Mg₄Sn₅O₁₄ (P1̄, #2)
functional: DFT (r2SCAN)
total magnetic moment per atom: 0.00 Bohr magnetons per atom

Ca₂Ni₈CSb₄ (I4̄2m, #121), no spin
functional: DFT (r2SCAN)
D_calc: 7.13 g cm⁻³
E_coh per atom: 4.14 eV atom⁻¹
DOS at the Fermi level: 0.422 per eV per atom

FeTi₂O₆ (P4₂/mnm, #136)
functional: r2SCAN+U
total magnetic moment per atom: 0.00 Bohr magnetons per atom

MgHfSe₃ (R3̄, #148), Cu at an interstitial site (Cuᵢ)
functional: r2SCAN+rVV10
remark: may include the filling of a band
binding energy (BE) of one additional Cu atom: -1.17 eV

TaW₃B₄ (Pmm2, #25)
functional: RPBE
remark: −1.16 eV and −1.46 eV on other faces
N adsorption energy (RPBE): -0.95 eV

Ba₇Ca₁₆HgBr₄₈ (P3̄1m, #162)
functional: r2SCAN0
D_calc: 3.61 g cm⁻³
signed distance to the hull of all other phases (positive above): 34 meV per atom

Ni5Be4Te (P4/nmm)
functional: DFT (r2SCAN)
mean atomic volume: 11.4 A^3/atom

In₄Sn₃O₁₂(21̄0) surface (P1̄, #2)
functional: DFT (r2SCAN)
surface energy per unit area: 1.14 J/m2

In₂SeS₂ (I4₁/amd, #141)
functional: DFT (r2SCAN)
formation energy per atom: -0.75 eV atom⁻¹

Mg17OsS18 (Pmmm)
functional: r2SCAN+rVV10
total magnetic moment per atom: 0.00 Bohr magnetons per atom

MgCdZn₂S₄ (P4̄m2, #115), N at the S position (N_{S})
functional: r2SCAN, against HSE06's band edges
acceptor ionization energy: 0.76 eV
depth of the defect's deepest level from the nearer band edge: 0.76 eV

ZnScZr₂N₂(0001) surface (P6₃/mmc, #194)
functional: DFT (r2SCAN)
surface energy per unit area: 1.78 J/m2

Sc₆Hf₂Zr (Amm2, #38)
functional: DFT (PBEsol)
D_calc: 5.80 g cm⁻³
signed distance to the hull of all other phases (positive above): 15 meV per atom
DOS at the Fermi level: 1.53 per eV per atom

CrSn₆Ge₆Te₁₃(100) surface (P1, #1)
functional: DFT (r2SCAN)
remark: perhaps lowered by a distortion
surface energy per unit area: 0.23 J/m2

Rb2NaInF6 (Fm-3m)
functional: DFT (r2SCAN)
self-trapped hole (STH) binding energy: 1.68 eV
energy of the self-trapped hole level above the valence band maximum: 4.66 eV

Sc2RhGa (Fm-3m)
functional: DFT (r2SCAN)
formation energy per atom: -0.82 eV atom⁻¹

Re₂B₃ (P6₃/mmc, #194)
functional: DFT (r2SCAN)
calculated band gap Eg: 0.00 eV

CuNbO3 (P-1)
functional: r2SCAN+U
formation energy per atom: -2.25 eV atom⁻¹

Gd₂Sn₂O₇ (Fd3̄m, #227)
functional: DFT (r2SCAN)
total magnetic moment per atom: 0.00 Bohr magnetons per atom

LaY₂IrN(011) surface (Cmcm, #63)
functional: DFT (r2SCAN)
surface energy per unit area: 1.03 J/m2

Lu₄MgAl₆O₁₆ (C2/m, #12)
functional: DFT (r2SCAN)
formation energy per atom: -3.44 eV atom⁻¹

Pb₃LaRhTi₃O₁₂ (R3, #146)
functional: hybrid DFT (HSE06)
calculated band gap Eg: 3.03 eV

Hg2Cd2TeS3 (Cmm2)
functional: r2SCAN+rVV10
calculated band gap Eg: 0.31 eV

BiVO₃ (R3c, #161)
functional: hybrid DFT (HSE06)
calculated band gap Eg: 2.25 eV

Hf₄Nb₂Pt₆In₄SnSb (C2, #5)
functional: DFT (r2SCAN)
mean atomic volume: 21.0 A^3/atom

WMo(001) surface (Cmme, #67)
functional: DFT (r2SCAN)
remark: on (001), next to Mo
r²SCAN barrier height ΔE‡ for dissociating adsorbed H₂O: 0.30 eV
transition-state energy ETS for dissociative adsorption of H₂O (r²SCAN): -0.32 eV
EFS(H₂O dissociation, adjacent fragments, r²SCAN): -2.29 eV

Sc₂CoGe₆(001) surface (Cmce, #64)
functional: PET-MAD
MLIP molecular adsorption energy of CH₄ (MLIP-relaxed structures): -0.15 eV

Mn3B (P42/n), (100) surface
functional: DFT (r2SCAN)
surface energy per unit area: 2.29 J/m2

WSi₂N₄ (P6₃/mmc, #194)
functional: r2SCAN+rVV10
formation energy per atom: -1.16 eV atom⁻¹

Ca12Mg6Sb4As2S9 (C2/m), (010) surface
functional: r2SCAN+rVV10
surface energy per unit area: 0.82 J/m2

MgBeAl3BO8 (Pmn21), interstitial Na
functional: the study of a defect (r2SCAN, against HSE06's band edges)
ΔEf of the defect at midgap under optimal growth conditions for its formation: 2.86 eV
formation energy of interstitial Na at mid-gap, referenced to elemental Na: 1.90 eV

NbSeS (P321)
functional: rev-vdW-DF2
formation energy per atom: -0.99 eV atom⁻¹